Simulation summary

Calculations on ZrHfTi2N4 (C2/m, No. 12) with r²SCAN yield a DOS near EF (about ±0.4 eV) of 0.374 states/eV per atom.
With MACE-MPA-0 (machine-learned potential), we obtain for the (010) surface of RbRu2Ge2 (Fddd) (5.3 Å film) a specific surface energy of 0.9 J/m2.